Simulation summary

Formula & Symmetry & Theory & Theoretical direct gap E$_{g}$,dir with spin-orbit coupling included [eV] \\
\hline
monoclinic BaHfWN$_{4}$ & P2$_{1}$/m & r²SCAN & 2.39 \\
monoclinic Sb$_{3}$AsSe$_{6}$ & P2$_{1}$/m & r2SCAN+rVV10 & 0.29 \\
Ba2PtSe & R-3m & r2SCAN+rVV10 & 1.64 \\
hexagonal RaGa(BO$_{3}$)F$_{2}$ & P6$_{3}$/m & r²SCAN & 6.00 \\
Sr2ScTaS6 & P21/c & r²SCAN & 1.14 \\
monoclinic YSbBr$_{6}$ & C2 & r2SCAN+rVV10 & 3.09 \\
monoclinic PbBi$_{4}$S$_{7}$ & Cm & r2SCAN+rVV10 & 0.58 \\
monoclinic CsAuSe$_{2}$S & C2/c & r2SCAN+rVV10 & 1.67 \\
rhombohedral Pb$_{3}$(AsO$_{4}$)$_{2}$ & R$\bar{3}$m & r²SCAN & 3.26 \\
Sr2HgF6 & Immm & r²SCAN & 3.50 \\
monoclinic LaGeTe$_{3}$ & P2$_{1}$/c & r2SCAN+rVV10 & 1.11 \\
monoclinic AgInHfTe$_{3}$ & P2$_{1}$/m & r2SCAN+rVV10 & 0.34 \\